Computed values

r²SCAN+rVV10 run on TiF4/fluorinated m-HfO2(-111) (18.3 F nm⁻²), coverage 0.76 per nm², intact (remark: the surface is metastable, as it has a lower form; a bond of the surface opens) finished: min. d(F–Hf), adsorbate F to surface Hf = 2.17 Å, min. d(Ti–F), adsorbate Ti to surface F = 2.09 Å, maximum change in Ti–F bond length upon adsorption = 0.179 Å